DFT results

Crystal & Symmetry & Case & Theory & Remark & Result \\
\hline
Ta5MoSi2 & P-4m2 & - & PBEsol & - & formation energy from the elements -0.35 eV/atom \\
CaMgAu2Sn & F222 & - & PET-MAD-S 1.6 (machine-learned potential) & - & highest Γ-point phonon frequency of the simulation cell 261.9 cm⁻¹ \\
Ga2Se5 & I4/m & - & PBEsol & doubtful & hole effective mass m_h* harmonically averaged over directions 0.551 m₀ \\
Hg4STe3 & Cm & - & PBEsol & doubtful: two programs disagree under PBEsol & volume per atom 32.0 Å3/atom \\
LuScV2O8 & I-4m2 & - & HISS & - & bulk modulus B_0 162 GPa \\
Ca2Zn3S4Se & I-4m2 & - & PBE0 & - & computed E_g 3.75 eV \\
AgHg2BSe4 & I-4 & +1.6% biaxial strain in the (001) plane & HSE06 & - & volume per atom 24.4 Å3/atom \\
BeCu2SiS4 & I-42m & - & PET-MAD-S 1.6 (machine-learned potential) & - & volume per atom 16.6 Å3/atom \\
Mg4Mn4Si3Ge & I4mm & - & PBEsol & not the ground state & volume per atom 15.2 Å3/atom \\
CaGa2Se2Te2 & Cccm & - & PET-OMAD-S (machine-learned potential) & - & shear modulus (VRH average) 17.17 GPa; E_VRH 43.61 GPa; Poisson's ratio (Hill) 0.270; longitudinal wave velocity of the polycrystalline aggregate 3.260 km/s; transverse wave speed c_T in a polycrystalline solid 1.830 km/s; Debye temperature (elastic) 201.1 K \\
La2Cu2GeSi & P4mm & on the lattice of La2Ru2GeSi & PBEsol & - & density of states within about 0.2 eV of the Fermi energy 0.627 states/eV per atom; isotropically averaged Drude plasma energy 2.552 eV; basal-plane Drude plasma energy ħω_p 2.956 eV; bare c-axis plasma frequency ω_p,c 1.436 eV; product of resistivity and electron mean free path, averaged over directions 32.02 10⁻¹⁶ Ω m²; bulk resistivity × MFP, basal plane 24.97 10⁻¹⁶ Ω m² \\
MnNiO2 & Cmmm & at 12 GPa & PBEsol+SOC & - & density of states within about 0.2 eV of the Fermi energy 0.675 states/eV per atom; maximum site-projected spin moment 3.884 Bohr magnetons; largest orbital moment magnitude on any atom 0.095 Bohr magnetons \\